{"formula": "Mo", "sg": "Im-3m", "case": "random distribution of Zr on the Mo sublattice, defect-to-lattice-site ratio 6.0:100", "xc": "GGA-PBEsol", "root-mean-square displacement of atoms from their ideal lattice positions [Å]": 0.04, "maximum principal strain relative to the perfect crystal at equal volume, in any cell, ±2 percentage points [%]": 0.1}
{"formula": "Al", "sg": "Fm-3m", "case": "randomly placed Mg atoms on Al sites, 12.0 per 100 lattice sites", "xc": "GGA-PBEsol", "root-mean-square displacement of atoms from their ideal lattice positions [Å]": 0.04, "maximum principal strain relative to the perfect crystal at equal volume, in any cell, ±2 percentage points [%]": 0.3}